DFT results

AM05 gives the (110) PdCo₅ surface [P4/mmm, tetragonal] (7.2-Å-thick slab) (remark: doubtful) a spin polarisation near the Fermi level of -80.81 %. WC predicts that the (110) surface of FePt2Zn [P4/mmm] (3.9 Å film) (remark: doubtful) has a spin polarisation near the Fermi level of -48.80 %. DFT (PBEsol) predicts that substitutional Zn on the Fe site (ZnFe) in C15 Fe₂Yb (1 out of 16) (remark: 4f moments left out) has a spin polarisation near the Fermi level of -30.25 % and a largest spin moment on one atom of 1.838 μB. HSE06 hybrid DFT gives the (110) GaCoRhFe surface [F4̄3m, cubic] (4.1-Å-thick slab) (remark: doubtful) a spin polarisation near the Fermi level of 11.69 %. HSE06+D3(BJ) gives a sheet of FeTaTe3 [P21/m] (1 layer) (remark: doubtful) a spin polarisation near the Fermi level of -43.80 %. rVV10 predicts that substitutional Cl on the S site (Cl_S) (site 2 of 3) in VMo₃S₆Se₂ [P6̄m2, hexagonal] (1 out of 18) (remark: doubtful) has a spin polarisation near the Fermi level of -14.50 % and a net spin moment of the cell of 2.263 μB. DFT (PBEsol) gives Li substituting for Al in γ′-Ni3Al [Pm-3m] (1 in 8) (remark: doubtful: the average over energy may be far from the value at the Fermi level itself, and can even change the other way) a spin polarisation near the Fermi level of -26.99 %. r2SCAN meta-GGA gives a thin film exposing the (110) face of CuAu₃Hf₂ (approximately 7 Å thick, with Hg on the outermost Au sites) (remark: doubtful: the run may have ended in a false, metastable or unconverged electronic or spin state) a spin polarisation near the Fermi level of 26.50 % and a largest spin moment on one atom of 0.439 μB. SOGGA predicts that GaNiFe₆N₂ [Fm3̄m, cubic] (remark: doubtful: the result may owe much to the strain of another method's geometry) has a spin polarisation near the Fermi level of -39.19 % and a largest spin moment on one atom of 2.024 μB. HSE06 hybrid DFT gives a neutral Sr vacancy (site 2 of 2) in Sr4MoVO8 [Cmmm] (28-atom cell) (remark: doubtful) a spin polarisation near the Fermi level of 68.65 % and a net spin moment of the cell of 4 μB. r2SCAN+D3(BJ)-ATM gives substitutional P on the O site (P_O) (next to 1 Nb and 2 V) in NbVO₄ [I4̄m2, tetragonal] (1 out of 20) a spin polarisation near the Fermi level of 70.80 %, a net spin moment of the cell of 6.644 μB and a largest spin moment on one atom of 1.623 μB. DFT (PBEsol) predicts that VYGe [P4/nmm, tetragonal] has a spin polarisation near the Fermi level of 5.06 % and a largest spin moment on one atom of 0.166 μB. DFT-LDA predicts that the (110) ZnCo₃ surface [P4/mmm, tetragonal] (5.3-Å-thick slab) (remark: doubtful) has a spin polarisation near the Fermi level of -73.84 %. DFT (PBEsol) gives the (101̄0) Ga₃MnY₂ surface [P6₃/mmc, hexagonal] (4.8-Å-thick slab) a spin polarisation near the Fermi level of 2.06 % and a largest spin moment on one atom of 3.233 μB. DFT-LDA gives the (10-11) surface of MnPt2Sn4 [R-3m] (11.1 Å film) (remark: doubtful) a spin polarisation near the Fermi level of -22.22 %. GAM predicts that a neutral Ga-on-Cr antisite (GaCr) (site 1 of 2) in GaAuCr₄C₂ [P6̄m2, hexagonal] (supercell size: 32 atoms) (remark: doubtful) has a spin polarisation near the Fermi level of 35.48 %, a net spin moment of the cell of 15.81 μB and a largest spin moment on one atom of 1.821 μB. HSE06 hybrid DFT gives substitutional Pb on the Co site (PbCo) in cubic Laves phase Co₂Ti (1 out of 16) a spin polarisation near the Fermi level of -3.69 %, a net spin moment of the cell of 12.34 μB and a largest spin moment on one atom of 2.061 μB. TM gives Se substituting for S (3-fold site) in Mo4GaS8 [F-43m] (12.5% Se) a spin polarisation near the Fermi level of -17.76 %, a net spin moment of the cell of 0.976 μB and a largest spin moment on one atom of 0.219 μB. DFT (PBEsol) gives PtFeTiLi [F4̄3m, cubic] (remark: doubtful) a spin polarisation near the Fermi level of -38.82 % and a largest spin moment on one atom of 0.604 μB. HISS gives the (101) Al₅CuCo₂Ru₂ surface [P4/mmm, tetragonal] (11.6-Å-thick slab) (remark: doubtful) a spin polarisation near the Fermi level of -7.88 %. OFR2 predicts that Cr₅MgSe₈ [F4̄3m, cubic] has a spin polarisation near the Fermi level of 99.85 % and a largest spin moment on one atom of 3.649 μB. HLE17 gives a two-dimensional (2D) nanosheet of Ga₂Fe₂S₅ [P6₃/mmc, hexagonal] (2-layer stack) (remark: not the ground state) a spin polarisation near the Fermi level of -97.50 % and a largest spin moment on one atom of 3.480 μB. r2SCAN meta-GGA gives Cd substituting for V in rutile VO2 [P42/mnm] (1 in 8) a spin polarisation near the Fermi level of 96.22 %, a net spin moment of the cell of 5 μB and a largest spin moment on one atom of 1.350 μB. r2SCAN meta-GGA predicts that substitutional Co on the Pt site (CoPt) in Au₃Pt [P6̄m2, hexagonal] (1 out of 9) (remark: doubtful: the run may have ended in a false, metastable or unconverged electronic or spin state) has a spin polarisation near the Fermi level of -8.59 %, a net spin moment of the cell of 2.86 μB and a largest spin moment on one atom of 2.378 μB.